Calculated properties

According to r2SCAN+rVV10, polar orthorhombic (space group No. 29) ZrO<sub>2</sub> with Sc on 6.25% of cation sites, compensating V_O on 1.56% and uncompensated V_O on 3.12% of O sites (σ = 0, Zr<sub>30</sub>Sc<sub>2</sub>O<sub>61</sub> SQS (one configuration), homogeneous P reversal through Pbcm, O anions traversing the metal planes) (remark: not checked against measurements) has an energy barrier to polarisation reversal, ΔE<sub>b</sub> of 126.6 meV per formula unit, an energy difference between the reversed and initial states at fixed dopant positions of 13.7 meV per formula unit and a P<sub>s</sub> = ΔP/2 along the c axis of 66.2 μC/cm².
According to PBEsol ΔSCF on r2SCAN+rVV10 geometries, a surface Zr atom (bonded to 6 O, and to O of the adsorbate; 1.2 Å below the adsorbate-free surface's top heavy atom) beside the adsorbed product of the step (O)2Zr(NEtMe)2* + H2O → (O)2Zr(NEtMe)(OH)* + HNEtMe (earlier: Zr(NEtMe)4 binds at O-H and loses NEtMe as HNEtMe, then the grafted group loses NEtMe as HNEtMe to another O-H) on ZrO<sub>2</sub>(-111) (monoclinic, hydroxylated, bridging OH at 4.5 nm⁻²) (adsorbed at an areal density of 0.75/nm²) (remark: its lab check passed, but had no case like this; the product may have lower forms; less sure for a transition metal in a compound) has a XPS chemical shift of Zr 3d5/2 from the substrate component of 0.28 eV.
At the r2SCAN level, the N-for-O substitution in amorphous Ga-Zn oxide with 1 Ga to every 2 Zn (oxygen site, original nearest neighbors: Ga 1.85 Å, Zn 2.01 Å, Zn 2.01 Å, Zn 2.10 Å) (remark: a learned potential made the glass; not checked against measurements, and a related check on crystals missed; one site in one model; may include the glass's own relaxation) shows a (1+/1-) CTL above the VBM of 0.27 eV.
At the ωB97M-V//ωB97X-D3(BJ) level, the gas-phase ion-pair formation e⁻ + LaCp2Br → LaCpBr⁺ + Cp⁻ + e⁻ (remark: not checked against measurements) shows a thermochemical onset at 0 K of 7.86 eV.